Computed values

rhombohedral ordered Sn0.2Ge0.8Se0.8Te0.2 in R3m (ε_biax = +0.75% in the (0001) plane) was studied in r2SCAN, where its cell length a equals 4.059 Å, its unit-cell edge length c equals 53.71 Å, its D_calc equals 5.543 g/cc, its avg. NN distance r_NN equals 2.717 Å, its minimum distance from Se to its nearest neighbors equals 2.668 Å and its longest Se bond length in the first coordination shell equals 3.164 Å.
Within r2SCAN, MgGeN2 in R3m (+1% uniaxial strain along [0001]) is found to have a cell length a of 3.194 Å, a unit-cell edge length c of 16.31 Å, a D_calc of 4.319 g/cc, an avg. NN distance r_NN of 1.877 Å, a minimum distance from Ge to its nearest neighbors of 1.760 Å and a longest Ge bond length in the first coordination shell of 1.760 Å. As measured, unstrained MgGeN2 (Pna21) has a density of 4.41 g/cm³ (X-ray density, X-ray powder diffraction).
Within r2SCAN, orthorhombic Al2InSb3 in Imm2 is found to have a cell length a of 4.453 Å, a unit-cell edge length b of 13.35 Å, a unit-cell edge length c of 6.298 Å, a D_calc of 4.736 g/cc and an avg. NN distance r_NN of 2.695 Å.
tetragonal Na2Mg2SbBi in P4mm was studied in r2SCAN, where its cell length a equals 4.674 Å, its unit-cell edge length c equals 7.706 Å, its D_calc equals 4.196 g/cc and its avg. NN distance r_NN equals 3.009 Å.
tetragonal AuRhSr2N in P4/mmm was studied in r2SCAN, where its cell length a equals 5.377 Å, its unit-cell edge length c equals 3.789 Å, its D_calc equals 7.414 g/cc and its avg. NN distance r_NN equals 2.491 Å.
Within HSE06, monoclinic CdZnBeTe3 in Cc is found to have a cell length a of 7.438 Å, a unit-cell edge length b of 13.04 Å, a unit-cell edge length c of 7.385 Å, a D_calc of 5.560 g/cc, an avg. NN distance r_NN of 2.546 Å and a conventional-cell β of 108.2 degrees.
Within r2SCAN, hexagonal molybdenum dinitride in P-6m2 (at 10 GPa) is found to have a cell length a of 2.876 Å, a unit-cell edge length c of 3.862 Å, a D_calc of 7.440 g/cc, an avg. NN distance r_NN of 1.613 Å, a minimum distance from N to its nearest neighbors of 1.383 Å and a longest N bond length in the first coordination shell of 1.383 Å.
B2 FeCo in Pm-3m was studied in r2SCAN, where its cell length a equals 2.838 Å, its D_calc equals 8.339 g/cc, its avg. NN distance r_NN equals 2.458 Å, its minimum distance from Fe to its nearest neighbors equals 2.458 Å and its longest Fe bond length in the first coordination shell equals 2.458 Å. When it is measured, a = 2.86 Å (wairauite) and the density is 8.23 g/cm³ (wairauite, calculated from X-ray cell).
Within rVV10, monoclinic MoSnS4 in Cm (ε_biax = +3% in the (100) plane) is found to have a cell length a of 11.57 Å, a unit-cell edge length b of 3.545 Å, a unit-cell edge length c of 6.615 Å, a D_calc of 4.260 g/cc, an avg. NN distance r_NN of 2.472 Å and a minimum distance from Mo to its nearest neighbors of 2.350 Å.
Within r2SCAN, cubic AlCuNiTi in F-43m is found to have a cell length a of 5.909 Å, a D_calc of 6.346 g/cc, an avg. NN distance r_NN of 2.559 Å, a minimum distance from Ti to its nearest neighbors of 2.559 Å and a longest Ti bond length in the first coordination shell of 2.559 Å.
α-B in R-3m was studied in r2SCAN, where its cell length a equals 4.900 Å, its unit-cell edge length c equals 12.52 Å, its D_calc equals 2.483 g/cc, its avg. NN distance r_NN equals 1.720 Å, its minimum distance from B to its nearest neighbors equals 1.667 Å and its longest B bond length in the first coordination shell equals 2.014 Å. As measured, it has a = 4.908, c = 12.567 Å (α-rhombohedral, hexagonal axes). As measured, B (β-rhombohedral, R-3m) has a density of 2.3 g/cm³ (single crystal, X-ray density, X-ray diffraction).
orthorhombic Na2KAs in Immm was studied in r2SCAN, where its cell length a equals 5.185 Å, its unit-cell edge length b equals 5.187 Å, its unit-cell edge length c equals 7.332 Å, its D_calc equals 2.695 g/cc, its avg. NN distance r_NN equals 3.175 Å and its average distance between As and its 8 nearest neighbours equals 3.176 Å.